Computed values

HSE06 on r2SCAN geometries gives an O atom (bonded to 2 In and 1 Ga; 2.53 Å from the defect) at interstitial H (charge -1; as a hydroxyl; nearest metals Ga at 2.4 Å, Zn at 2.5 Å, Ga at 3.1 Å, Ga at 3.6 Å and Zn at 3.6 Å) in InGaZnO4 (amorphous, low density, 5.24 g/cm³) (remark: such values missed their lab check; a learned potential made the glass; it may ionize in a larger cell; metals trap two of the electrons, and in HSE06 such forms are almost never as stable as charge +1; includes a lasting rearrangement of the glass) an electric quadrupole coupling constant C_Q of the O-17 nucleus of -5.38 MHz.